## TaNb2Mn3 (I4/mmm)
GGA-PBEsol results
DOS within ~0.4 eV of E_F: 0.459 states/eV per atom

## orthorhombic MnAu5 (Amm2, orthorhombic)
GGA-PBEsol results
DOS within ~0.4 eV of E_F: 0.398 states/eV per atom
maximum site-projected spin moment: 4.111 Bohr magnetons

## Ge3Bi2Se6 (R3m), at 0.5 GPa
LAK results
DOS within ~0.4 eV of E_F: 0.162 states/eV per atom

## monoclinic Hg3Sn3Se4Te2 (C2/m, monoclinic)
HSE06 results
DOS within ~0.4 eV of E_F: 0.208 states/eV per atom

## trigonal HfSnTe4 (P-3m1, trigonal), at a pressure of 8 GPa
r²SCAN+rVV10 results
DOS within ~0.4 eV of E_F: 0.334 states/eV per atom

## V8CrMo3 (C2/m), +1.5% biaxial strain in the (100) plane
r²SCAN results
DOS within ~0.4 eV of E_F: 1.172 states/eV per atom
strain energy per atom: 5.992 meV atom⁻¹
average in-plane stress (tensile positive): 3.998 GPa

## monoclinic ordered TaRhAs0.75P0.25 (Pm, monoclinic)
HISS results
DOS within ~0.4 eV of E_F: 0.379 states/eV per atom

## hexagonal Nb4TiC3 (P63/mmc, hexagonal)
r²SCAN results
DOS within ~0.4 eV of E_F: 0.628 states/eV per atom

## rhombohedral MnPd2Al4 (R-3m, rhombohedral), magnetic ordering: ferromagnetic
r²SCAN results
DOS within ~0.4 eV of E_F: 0.440 states/eV per atom
spin polarization near the Fermi level: -27.49 %
maximum site-projected spin moment: 3.296 Bohr magnetons

## monoclinic ordered W0.75Mo0.25Ge0.5Si1.5 (Pm, monoclinic), +3% strain along [010], no Poisson relaxation
AM05 results
DOS within ~0.4 eV of E_F: 0.164 states/eV per atom

## Sc2CrNi9 (P4/mmm), +0.5% uniaxial strain along [001]
r²SCAN results
DOS within ~0.4 eV of E_F: 0.818 states/eV per atom
spin polarization near the Fermi level: 50.18 %
maximum site-projected spin moment: 2.177 Bohr magnetons

## trigonal V2Sn3S6Se4 (P3m1, trigonal), +3% strain along [11-20], no Poisson relaxation
rev-vdW-DF2 results
remark: doubtful: the cells may differ in a second way, such as a distortion that only some of them made, so their differences needn't come from the stated change
DOS within ~0.4 eV of E_F: 0.428 states/eV per atom

## LiNbIrAl (P42/mmc)
TASK results
DOS within ~0.4 eV of E_F: 0.243 states/eV per atom

## orthorhombic Ni2Ru2Al5Si3 (Fmm2, orthorhombic)
r²SCAN results
DOS within ~0.4 eV of E_F: 0.426 states/eV per atom

## orthorhombic Co6CdHg2Si3 (Cmmm, orthorhombic)
GGA-PBEsol results
DOS within ~0.4 eV of E_F: 0.707 states/eV per atom

## orthorhombic Mn13Fe3 (Amm2, orthorhombic), ε_biax = +2.4% in the (100) plane
HSE12 results
DOS within ~0.4 eV of E_F: 0.316 states/eV per atom
spin polarization near the Fermi level: -42.15 %
maximum site-projected spin moment: 3.706 Bohr magnetons

## trigonal Ti3MoCo2 (P-3m1, trigonal), in the unit cell of Ti3MoRh2
r²SCAN results
remark: doubtful
DOS within ~0.4 eV of E_F: 0.623 states/eV per atom
spin polarization near the Fermi level: 22.20 %
maximum site-projected spin moment: 1.372 Bohr magnetons

## orthorhombic Zr2WReS8 (Pmm2, orthorhombic), sheared by +3% between the [100] and [001] axes
vdW-DF3-opt2 results
DOS within ~0.4 eV of E_F: 0.431 states/eV per atom
strain energy per atom: 2.299 meV atom⁻¹
shearing stress: 1.278 GPa

## cubic LaCu3O4 (Pm-3n, cubic), at a pressure of 4 GPa
mBEEF results
DOS within ~0.4 eV of E_F: 0.400 states/eV per atom

## tetragonal Co3Al2Si (P4/mmm, tetragonal), spin-restricted
r²SCAN results
DOS within ~0.4 eV of E_F: 0.583 states/eV per atom
total energy with respect to the ferromagnetically initialised solution: 89.54 meV per Co atom

## tetragonal Pd20AgAu3 (I4/mmm, tetragonal)
r²SCAN+SOC results
DOS within ~0.4 eV of E_F: 1.367 states/eV per atom

## hexagonal V3GeN2 (P63/mmc, hexagonal), in the unit cell of Ti3GeN2
SOGGA11 results
DOS within ~0.4 eV of E_F: 1.021 states/eV per atom
spin polarization near the Fermi level: 0.12 %
maximum site-projected spin moment: 0.051 Bohr magnetons

## tetragonal Ti8Ru3Ag (P4/mmm, tetragonal)
GGA-PBEsol results
DOS within ~0.4 eV of E_F: 0.902 states/eV per atom
isotropic shear modulus μ (Hill approximation): 79.91 GPa
Hill-averaged Young's modulus: 205.4 GPa
c11: 307.5 GPa
c12: 86.27 GPa
c13: 111.2 GPa

## orthorhombic Pd5Bi (Cmme, orthorhombic), +0.75% [100] uniaxial strain
r²SCAN-L results
DOS within ~0.4 eV of E_F: 0.757 states/eV per atom